* NaDySe2 (R-3m): PET-OMat-S (machine-learned potential) cell volume per atom 26.0 Å^3/atom
* YPt2B2C (yttrium platinum borocarbide) (I4/mmm), neutral missing carbon atom, 30-atom cell, chemical potentials of the pure elements: DFT (LDA) (remark: doubtful: it includes the strain energy of another functional's geometry) defect formation enthalpy ΔHf 1.25 eV
* CaScB4 (P6/mmm), (11-20) slab, 9.5 Å thick layer: optB86b-vdW near-Fermi-level density of states (DOS, window half-width ≈ 0.2 eV) 0.248 states/eV per atom
* Hf2Ta3Ge4 (P21/c), neutral Ge-on-Ta antisite (14-fold site), 36-atom cell: DFT (PBEsol) near-Fermi-level density of states (DOS, window half-width ≈ 0.4 eV) 0.376 states/eV per atom
* CaRh2P2 (I4/mmm): hybrid DFT (HSE06) near-Fermi-level density of states (DOS, window half-width ≈ 0.4 eV) 0.382 states/eV per atom
* V4CoOs3 (Im-3m): DFT (LDA) heat of formation -0.19 eV atom⁻¹
* SnAt2 (P63mc), 2D form, 2-layer stack: hybrid DFT (HSE06) calculated minimum vertical band gap 2.028 eV, hole effective mass (harmonic mean over directions) 1.037 m_e
* In2Al3GaP4As2 (C2): DFT (r2SCAN) heat of formation -0.54 eV atom⁻¹
* Zn3S2Se (P3m1), bismuth atom occupying a selenium lattice site, substituted fraction x = 1/4: DFT (PBEsol) energy of substitution 2.89 eV
* Sc6Sn2O (P-3m1), (0001) surface, 20.4 Å film: DFT (r2SCAN) vacuum work function 3.82 eV
* TlCl (thallium monochloride) (Fm-3m), (001) slab, 12.7 Å thick layer: TASK calculated minimum vertical band gap 5.069 eV; vs observed: bulk TlCl (Pm-3m): smallest direct gap = 3.42 eV
* RhCo3Ni2 (P3m1): DFT (PBEsol) near-Fermi-level density of states (DOS, window half-width ≈ 0.2 eV) 1.202 states/eV per atom, spin polarization ratio near the Fermi energy -44.47 %, polycrystalline shear modulus in the Voigt-Reuss-Hill approximation 110.3 GPa, Young's modulus (Voigt–Reuss–Hill average) 287.2 GPa, elastic stiffness coefficient c11 409.2 GPa, elastic stiffness coefficient c12 177.7 GPa